Within rev-vdW-DF2, bond cleavage in adsorbed CH<sub>3</sub>I yielding CH<sub>3</sub>* + I* on the Mo/Si termination of tetragonal MoSi<sub>2</sub>(110) is found to have a C-I distance in the transition state (breaking bond) of 2.73 Å, a magnitude of the transition state's imaginary frequency (rigid slab) of 305 cm-1, a net Bader charge on the adsorbate in the transition state of -0.32 e and a zero-point correction to the forward barrier of -0.09 eV.